Calculated properties

Task: estimate the optB88-vdW//r2SCAN+rVV10 result for tetrakis(dimethylamido)hafnium adsorbed on a full inhibitor layer of (dimethylamino)dimethyl(octyl)silane (bound by SiMe2(nOct)(NMe2) → SiC11H26N* + CH3*; 1.3 per nm²), less one molecule per cell, on bare W(110) surface (1.48 nm² cell) (remark: not checked against measurements).
Answer: ΔE_ads for the molecularly adsorbed state (negative = stable) -1.33 eV

Q: What does transition-state theory on optB88-vdW//r2SCAN+rVV10 give for the reaction HfCl4 → HfCl3* + Cl* at a full inhibitor layer of (dimethylamino)trimethylsilane (bound by SiMe3(NMe2) → SiC5H14N* + H*; 2.7 per nm²) on bare CoSi2(111) with the surface stacking sequence Si/Co/Si (1.10 nm² cell, gas at 10 Pa) (remark: not checked against measurements; a surface atom is drawn up, over an unknown barrier; from a constrained structure, not a true saddle; the product can fall back, so it assumes a further step that takes 1 s; the top may be a constrained point on the way into the layer; with estimated vibrations)?
A: The log10 of the site-normalised net rate (s⁻¹) at 150 °C, parallel reactions not considered is -17.8, the log10 of the site-normalised net rate (s⁻¹) at 250 °C, parallel reactions not considered is -16.9 and the log10 of the site-normalised net rate (s⁻¹) at 350 °C, parallel reactions not considered is -16.3.